DFT results

compound, symmetry, case, theory, calculated band gap [eV], measured
hexagonal FeSe, "P63/mmc, hexagonal", under biaxial strain of +0.75% in the (0001) plane, GGA-PBE, 0.00, -
In2Ga3Al3N8, Pm, -, DFT-LDA, 1.61, -
β-Ge3N4, P63/m, -, HSE06 hybrid DFT, 3.64, -
BiSbTe3, -, nanosheet, PBE0@PBE, 1.74, -
orthorhombic Be3CdSeTe3, "Pmm2, orthorhombic", -, PBE+D3(BJ), 2.07, -
cubic silver iodide AgI, "Fm-3m, cubic", -, r2SCAN meta-GGA, 1.15, "AgI (wurtzite, P63mc): band gap 2.8 eV (300 K)"
hexagonal Al2SeS, "P-6m2, hexagonal", -, HSE06@PBE, 1.94, -
cubic PbCsBr3, "Pm-3m, cubic", at 2 gigapascals, GW (G0W0@LDA), 2.36, -
Pb2HfTiO6, I4mm, -, AM05, 2.18, -
monoclinic scandium indium aluminum nitride Sc4InAl3N8, "C2/m, monoclinic", uniaxial [100] strain of -0.5%, GGA-PBE, 1.07, -
orthorhombic titanium zirconium tantalum silicide TiZr2TaSi4, "Pmm2, orthorhombic", -, MS2, 0.00, -
rhombohedral ZnSiO3, "R32, rhombohedral", uniaxial [0001] strain of -3%, HSE06@PBE, 5.36, -